{"compound": "aqueous species Cr(C₂H₅O₇P₂)(OH)(H₂O)₃⁻", "system": "octahedral, quartet, ligand bound by 2 phosphoryl O, protonated at alcohol O and phosphoryl O; ligand, in any protonation state: 1-hydroxyethane-1,1-diphosphonate", "method": "B3LYP-D4/C-PCM with no outer waters", "shortest Cr–O(phosphoryl) bond length [angstrom]": 1.928, "longest bond length from Cr to the ligand's phosphoryl O [angstrom]": 1.953, "Cr–O(hydroxide) bond distance [angstrom]": 1.929, "min. Cr–water bond length [angstrom]": 2.064, "maximum Cr–O distance to coordinated water [angstrom]": 2.076}